[DFT (r2SCAN)] AgF [P63/mmc], (10-10) surface, 10.6 Å film: average nearest-neighbor distance = 2.382 Å, height difference between the highest and lowest nuclei in the film = 9.086 Å, shortest nearest-neighbor distance = 2.327 Å
[hybrid DFT (HSE06)] KLiCu2Cl4 [I222], (010) surface, 11.0 Å film: ionization energy = 6.7 eV